Calculations on SnHfS2Se2 (#10) with PBE+D3(BJ) (remark: doubtful) yield an average DOS within approximately ±0.2 eV of the Fermi level of 0.140 states/eV per atom.

With r2SCAN+rVV10, we obtain for the (010) surface of Sn2GeSi (Cm) (11.0 Å film) (remark: doubtful: it includes the strain energy of another functional's geometry) a γ_surf of 0.7 J m⁻².

Calculations on N at the O position in rutile TiO2 (substituted fraction x = 1/16) with PBEsol yield a lattice parameter a of 4.603 Å, a cell parameter along the c axis of 2.952 Å, a mean distance between the dopant and its 3 nearest neighbours of 1.987 Å and a relative variation of the volume per atom of 0.673 %.

Calculations on Mo substituting for W in KRbWCl6 (F-43m) (1 in 4) with PBEsol yield an average DOS within approximately ±0.4 eV of the Fermi level of 0.800 states/eV per atom.

Calculations on a (010) slab of Zn4S3Se (#8) (film 5.8 angstroms in thickness) with PBE0@PBE yield an ionisation energy of 7.3 eV.

Calculations on a free-standing 2D crystal of NbTaS2Se2 (#8) (1-layer-thick film) with rev-vdW-DF2 yield a cleavage energy Ecl of 0.4 J m⁻².

With PBEsol, we obtain for a (010) slab of TaLaBa2O6 (#12) (film 6.1 angstroms in thickness) an average nearest-neighbor distance of 2.127 Å, a film thickness measured between the outermost atomic centers of 4.852 Å and a shortest interatomic distance of 1.848 Å.

Calculations on the (010) surface of Ti3MoN2 (Imm2) (8.3 Å film) with r²SCAN yield an average DOS within approximately ±0.2 eV of the Fermi level of 0.790 states/eV per atom.